* Ag4SO (P-43m, cubic): DFT-PBE mean electron effective mass 0.37 m_e
* CaPbHfTiO6 (Pm): DFT-r2SCAN (remark: doubtful) mean electron effective mass 1.11 m_e
* NbSi5C6 (P3m1, trigonal), P substitutional on C (site 4 of 6), on 1 of 24 sublattice sites: DFT-PBE density of states within about 0.4 eV of the Fermi level 0.219 states/eV per atom
* HfNb2CN2 (Immm), (001) surface, 9.4 Å film: DFT-PBEsol surface energy 2.3 J/m2
* rhombohedral antimony (R-3m, rhombohedral), (11-20) surface, thickness t = 19.5 Å: PET-MAD-S 1.6 (machine-learned potential) surface energy 0.6 J/m2
* In2Ga3AlAsP5 (P1, triclinic): rSCAN (remark: doubtful: it includes the strain energy of another functional's geometry) energy of mixing from In2Ga3AlAs6 and In2Ga3AlP6 in the C2 structure 3.598 meV/atom
* ZrW2 (I4_1/amd, tetragonal), neutral Zr-site vacancy, -2.4% biaxial (001) strain, 24-atom supercell, W-rich conditions: PET-OMat-S (machine-learned potential) formation energy 4.9 eV
* Co3Mn (Pm-3m, cubic), (111) surface, thickness t = 7.9 Å: MEAM (force field) surface energy 1.8 J/m2